Simulation summary

crystal	symmetry	system	theory	remark	result
C	Fd-3m	substitutional N, defect charge -1, carrier-phonon scattering not included	HSE06 (partly with r²SCAN force constants) + T-matrix and Boltzmann transport	the same calculation in r2SCAN missed its lab check on dopants that give free carriers; from a small supercell, whose images affect the defect strongly	κ_lat(300 K) at a defect concentration of 1×10¹⁷ cm⁻³ 2610 W/(m·K); κ_ph (T = 300 K, n_def = 1 × 10¹⁸ cm⁻³) 2530 W/(m·K); lattice thermal conductivity κ_l (300 K, 1e19 defects/cm³) 2030 W/(m·K); lattice thermal conductivity at room temperature for a defect concentration of 1 × 10²⁰ cm⁻³ 1030 W/(m·K); κ_lat(300 K) at a defect concentration of 1×10²¹ cm⁻³ 397 W/(m·K)
amorphous In-Ga oxide (In:Ga = 1:1)	-	O atom (bonded to 2 In and 1 Ga at 1.90 to 2.12 Å), defect-free, quenched sample 1	HSE06 on r²SCAN geometries	such values missed their lab check; a learned potential made the glass	¹⁷O quadrupolar coupling constant C_Q 4.87 MHz
amorphous InGaZnO₄ generated with a cooling rate of 270 K/ps	-	O atom (bonded to 1 In and 2 Zn; to 1 In and 3 Zn without the defect; 3.53 Å from the defect) at interstitial H (charge +1; as a hydroxyl; nearest metals Zn at 2.6 Å, Ga at 2.7 Å, In at 2.7 Å, Zn at 2.7 Å and Zn at 2.8 Å)	r2SCAN	not checked against measurements; a learned potential made the glass; without the cell's charged background, about 0.2 eV higher per unit of positive charge; with the core hole its sign may differ	initial-state chemical shift of the O 1s binding energy from its mean in the defect-free film -0.22 eV; change in the atom's initial-state O 1s binding energy on introducing the defect -0.26 eV
alpha-quartz SiO₂	-	defect pair of a S-for-O substitution and a S-for-O substitution, charge 0, atom: Si with 3 O at 1.61 to 1.62 Å and 1 S at 2.09 Å, 2.1 Å from the defect	r²SCAN ΔSCF	such values missed their lab check; the frozen core may make Si's shifts 10 to 20% too large	ΔBE(Si 2p) vs. defect-free bulk -0.35 eV; initial-state contribution to the Si 2p core-level shift relative to the perfect crystal 0.08 eV; core-hole screening component of the silicon 2p XPS chemical shift vs. the defect-free crystal -0.43 eV
O-covered TiN(100) at a coverage of 11.2 O atoms/nm², starting from the clean surface	-	reaction H2O(g) → O(surface) + H2(g), cell area 0.71 nm²	r²SCAN+rVV10	not checked against measurements; a rebuilt layer, which a real surface needn't reach; the slab may be too thin	mean reaction energy between zero coverage and this coverage -0.86 eV
m-HfO₂	-	H interstitial, charge 0, spin 1/2, about C1 symmetry, nucleus: Hf with 7 O at 2.04 to 2.25 Å, 4.29 Å from the atom with the most spin	r²SCAN on HSE06 geometries	this charge is never the stable one; the isotropic part lacks core polarization	isotropic hyperfine coupling constant of ¹⁷⁷Hf 16.1 MHz; dipolar ¹⁷⁷Hf hyperfine coupling constant T (A∥ = a_iso + 2T) 1.08 MHz
zincblende GaAs	F-43m	S-for-As substitution, 1E20 defects/cc, defect charge +1, free-carrier scattering off	r²SCAN + T-matrix and Boltzmann transport	this method missed its lab check on dopants that give free carriers; the defect's scattering is probably a little low	lattice thermal conductivity κ_L at room temperature including only the force-constant perturbation of the defect 38.2 W/(m·K)
parallel-stacked bilayer WS₂ in AbA BcB registry	-	P = 1 GPa along the layer normal, ABC notation starting at the bottom, uppercase for anion sites	optB86b-vdW	not checked against measurements	ΔV (top vacuum − bottom vacuum) -73.0 mV; frequency of the shearing vibration between rigid layers 20.2 cm^-1; wavenumber of the rigid-layer breathing mode 34.7 cm^-1; energy separation of the two uppermost valence bands at the K point 83 meV; difference in mean electrostatic potential at the atomic sites (upper layer minus lower) -71.8 mV